First-principles data

DFT-r2SCAN run on cubic Ca3NdO4 in Pm-3m, No. 221 finished: least plasma energy over polarisations = 4.13 eV, ratio of the second-greatest to the greatest of the three principal plasma energies = 1, share of sunlight that a flat surface absorbs = 44 %, transmittance of daylight through a film 10 nm thick = 95 %, plasmonic quality −ε1/ε2 at 633 nm = 2.02, reflectance at 633 nm = 64 %
DFT-r2SCAN run on Li2Cu5S5 in R3m finished: least plasma energy over polarisations = 0.95 eV, ratio of the second-greatest to the greatest of the three principal plasma energies = 1, share of sunlight that a flat surface absorbs = 54 %, transmittance of daylight through a film 10 nm thick = 88 %, plasmonic quality −ε1/ε2 at 633 nm = 0.68, reflectance at 633 nm = 41 %
r2SCAN+rVV10 run on orthorhombic Er7Ga2Si6 in Immm, No. 71, wavelength: 633, thickness: 10 finished: least plasma energy over polarisations = 1.80 eV, ratio of the second-greatest to the greatest of the three principal plasma energies = 0.43, reflectance at 633 nm = 43 %, plasmonic quality −ε1/ε2 at 633 nm = 0.00, lightness L* = 73, redness a* = -2
DFT-r2SCAN run on cubic Li16Cu5Al11 in F-43m, No. 216 finished: least plasma energy over polarisations = 5.96 eV, ratio of the second-greatest to the greatest of the three principal plasma energies = 1, share of sunlight that a flat surface absorbs = 28 %, transmittance of daylight through a film 10 nm thick = 69 %, plasmonic quality −ε1/ε2 at 633 nm = 2.21, reflectance at 633 nm = 74 %